AgInCl4 (space group I-4), at 1.5 GPa / AK13 / mean high-frequency relative permittivity: 2.764 / long-wavelength index of refraction (isotropic average): 1.663